Calculations on Ca₂Pd₃Sb₄ (calcium palladium antimonide) (space group I4/mmm, no. 139) (structure optimized with r2SCAN) with r2SCAN + Boltzmann transport with a constant mean free path (remark: this method missed its lab check; may not be converged; so anisotropic that a polycrystal's value can lie far from the mean) yield a Hall carrier density at 295 K from the absolute value of the average Hall coefficient of 2.76 ×10²² cm⁻³ and a Hall mobility per nanometre of carrier mean free path (T = 295 K) of 1.13 cm²/Vs.

Calculations on BaNi2P2 (space group I4/mmm) (r2SCAN structure) with r2SCAN+SOC + Boltzmann transport with a constant mean free path (remark: the same calculation in r2SCAN missed its lab check; so anisotropic that a polycrystal's value can lie far from the mean) yield a Hall carrier density at 295 K from the absolute value of the average Hall coefficient of 9.61 ×10²² cm⁻³ and a Hall mobility per nanometre of carrier mean free path (T = 295 K) of 0.613 cm²/Vs.

With HSE06 + Boltzmann transport with a constant mean free path, we obtain for the Sr-Hg-Sn compound SrHgSn (space group P6₃mc, no. 186) (structure optimized with r2SCAN) (remark: the same calculation in r2SCAN missed its lab check; its Fermi surface is small, so slight doping could change this greatly) a Hall carrier density at 295 K from the absolute value of the average Hall coefficient of 0.0749 ×10²² cm⁻³ and a Hall mobility per nanometre of carrier mean free path (T = 295 K) of 4.62 cm²/Vs.

With HSE06 + Boltzmann transport with a constant mean free path, we obtain for Pd₅HgAs (palladium mercury arsenide) (space group P4/mmm, no. 123) (structure optimized with r2SCAN) (remark: the same calculation in r2SCAN missed its lab check) a Hall carrier density at 295 K from the absolute value of the average Hall coefficient of 2.53 ×10²² cm⁻³ and a Hall mobility per nanometre of carrier mean free path (T = 295 K) of 1.72 cm²/Vs.

Calculations on AlB2-type ZrB₂ (structure optimized with r2SCAN) with r2SCAN + Boltzmann transport with a constant mean free path (remark: this method missed its lab check) yield a Hall carrier density at 295 K from the absolute value of the average Hall coefficient of 0.371 ×10²² cm⁻³ and a Hall mobility per nanometre of carrier mean free path (T = 295 K) of 7.34 cm²/Vs.

With r2SCAN+SOC + Boltzmann transport with a constant mean free path, we obtain for CaPd2Si2 (space group I4/mmm) (r2SCAN structure) (remark: the same calculation in r2SCAN missed its lab check) a Hall carrier density at 295 K from the absolute value of the average Hall coefficient of 13.4 ×10²² cm⁻³ and a Hall mobility per nanometre of carrier mean free path (T = 295 K) of 0.415 cm²/Vs.

Calculations on the Nb-Ga compound Nb₃Ga₂ (space group P4/mbm, no. 127) (structure optimized with r2SCAN) with HSE06 + Boltzmann transport with a constant mean free path (remark: the same calculation in r2SCAN missed its lab check; so anisotropic that a polycrystal's value can lie far from the mean) yield a Hall carrier density at 295 K from the absolute value of the average Hall coefficient of 2.13 ×10²² cm⁻³ and a Hall mobility per nanometre of carrier mean free path (T = 295 K) of 1.57 cm²/Vs.

Calculations on MoTe2 (space group P21/m) (r2SCAN structure, axes b < a < c) with PBEsol + Boltzmann transport with a constant mean free path (remark: the same calculation in r2SCAN missed its lab check; without dispersion, so weakly bound layers or chains may lie too far apart; so anisotropic that a polycrystal's value can lie far from the mean) yield a Hall carrier density at 295 K from the absolute value of the average Hall coefficient of 0.183 ×10²² cm⁻³ and a Hall mobility per nanometre of carrier mean free path (T = 295 K) of 3.14 cm²/Vs.

With LAK + Boltzmann transport with a constant mean free path, we obtain for LiCaPb (space group P-6m2) (r2SCAN structure) (remark: the same calculation in r2SCAN missed its lab check) a Hall carrier density at 295 K from the absolute value of the average Hall coefficient of 0.415 ×10²² cm⁻³ and a Hall mobility per nanometre of carrier mean free path (T = 295 K) of 4.27 cm²/Vs.

With r2SCAN + Boltzmann transport with a constant mean free path, we obtain for the Y-Cu-Sn compound YCu₂Sn₂ (space group P4/nmm, no. 129) (structure optimized with r2SCAN) (remark: this method missed its lab check; the bands' parts of the mean Hall coefficient nearly cancel, so unequal scattering could change even its sign) a Hall carrier density at 295 K from the absolute value of the average Hall coefficient of 3.16 ×10²² cm⁻³ and a Hall mobility per nanometre of carrier mean free path (T = 295 K) of 1.22 cm²/Vs.

With r2SCAN+SOC + Boltzmann transport with a constant mean free path, we obtain for W₂B (tungsten boride) (space group I4/mcm, no. 140) (structure optimized with r2SCAN) (remark: the same calculation in r2SCAN missed its lab check; the lattice has imaginary phonons at 295 K in one or more functionals) a Hall carrier density at 295 K from the absolute value of the average Hall coefficient of 3.35 ×10²² cm⁻³ and a Hall mobility per nanometre of carrier mean free path (T = 295 K) of 1.86 cm²/Vs.

With r2SCAN + Boltzmann transport with a constant mean free path, we obtain for BaPd₂P₂ (barium palladium phosphide) (space group P4/mmm, no. 123) (structure optimized with r2SCAN) (remark: this method missed its lab check; so anisotropic that a polycrystal's value can lie far from the mean) a Hall carrier density at 295 K from the absolute value of the average Hall coefficient of 3.52 ×10²² cm⁻³ and a Hall mobility per nanometre of carrier mean free path (T = 295 K) of 0.798 cm²/Vs.